Calculated properties

When the polar Pca2₁ phase of Hf0.5Zr0.5O2 with 6.25 cat.% Ti ((001) film at -3% biaxial strain, one quasi-random Hf15Zr15Ti2O64 cell, single domain, axis 1 the long one and 3 along the polarization as counted from fluorite) is calculated with PBEsol (remark: not checked against measurements; functionals disagree widely), the piezoelectric constant d33,f of a clamped film (along its normal) is -0.85 pm/V.

We ran LDA on polar orthorhombic (Pca21) HfO2 with Sc on 6.25% of the cation sites and compensating vacancies on 1.56% of the O sites ((001) film at -1% biaxial strain, one quasi-random Hf30Sc2O63 cell, single domain, axis 1 the long one and 3 along the polarization as counted from fluorite) (remark: not checked against measurements) and found that its piezoelectric constant d33,f of a clamped film (along its normal) is -2.54 pm/V.

When polar orthorhombic (Pca21) ZrO2 with Sc on 6.25% of the cation sites and compensating vacancies on 1.56% of the O sites ((001) film at +1% biaxial strain, one quasi-random Zr30Sc2O63 cell, single domain, axis 1 the long one and 3 along the polarization as counted from fluorite) is calculated with r2SCAN+rVV10 (remark: not checked against measurements), the piezoelectric constant d33,f of a clamped film (along its normal) is -4.81 pm/V.

When polar o-ZrO2 (Pca2_1) with a cation sublattice that is 12.5% V and 3.12% vacant, the vacancies compensating the V (stress-free, one quasi-random Zr27V4O64 cell, single domain, axis 1 the long one and 3 along the polarization as counted from fluorite) is calculated with PBEsol (remark: not checked against measurements), the piezoelectric constant d33,f of a clamped film (along c) is -4.63 pm/V.

When vacancy-compensated Sr-doped Pca2₁ HfO2, Sr on 6.25% of cation sites and vacancies on 3.12% of O sites ((111) film at 0% biaxial strain, one quasi-random Hf30Sr2O62 cell, single domain, axis 1 the long one and 3 along the polarization as counted from fluorite) is calculated with PBEsol (remark: not checked against measurements), the piezoelectric constant d33,f of a clamped film (along its normal) is -3.10 pm/V.

We ran LDA on substoichiometric polar Pca2_1 HfO2 with uncompensated oxygen vacancies occupying 3.12% of the O sublattice ((001) film at 0% biaxial strain, Hf32O62 cell, single domain, axis 1 the long one and 3 along the polarization as counted from fluorite) (remark: not checked against measurements) and found that its piezoelectric constant d33,f of a clamped film (along its normal) is -4.83 pm/V.

When Zn and Hf co-doped wurtzite GaN (8.33% and 8.33% of cation sites, respectively) ((0001) film at 0% biaxial strain, one quasi-random Ga40Zn4Hf4N48 cell, single domain) is calculated with r²SCAN (remark: the same calculation in r2SCAN+rVV10 missed its lab check), the piezoelectric constant d33,f of a clamped film (along its normal) is 3.34 pm/V.

When vacancy-compensated Sc-doped Pca2₁ Hf0.5Zr0.5O2, Sc on 6.25% of cation sites and vacancies on 1.56% of O sites ((001) film at -2% biaxial strain, one quasi-random Hf15Zr15Sc2O63 cell, single domain, axis 1 the long one and 3 along the polarization as counted from fluorite) is calculated with r2SCAN+rVV10 (remark: not checked against measurements; functionals disagree widely), the piezoelectric constant d33,f of a clamped film (along its normal) is -1.66 pm/V.